## tetragonal La4YTi4N10 [I4/mmm, tetragonal], substrate: SrTiO3(001)
r²SCAN results
ε_misfit on SrTiO3(001) (best simple lattice match): 0.50 %
ε_misfit on SrTiO3(001) (best match with symmetry retained): 0.50 %
misfit strain for the best simple symmetry-preserving match to SrTiO3(001): 0.5 %
area of the smallest interface cell matching the SrTiO3(001) substrate to within 2%: 15 Å²